Calculated properties

* amorphous SiO2 with a surface F density of 4.1 nm⁻², reaction RuCp2 → Ru(C5H5)* + C5H5* (opening one of the surface's Si-O bonds; RuCp2 = bis(cyclopentadienyl)ruthenium), slab cell with a surface area of 1.45 nm²: r2SCAN+rVV10 (remark: one patch of a glass that a learned potential made; the slab has a lower form) length of the new Ru-O bond in the product 2.02 Å, length of the new C-Si bond in the product 1.86 Å
* Si0.5Ge0.5(100) with OH on each dimer's Si and H on its Ge, on alternate sides of the row, reaction Ru(tmm)(CO)3 → Ru(tmm)(CO)2* + CO (Ru(tmm)(CO)3 = tricarbonyl(trimethylenemethane)ruthenium), slab cell with a surface area of 1.22 nm²: r2SCAN+rVV10 (remark: one random arrangement of the alloy) length of the new Ru-O bond in the product 2.25 Å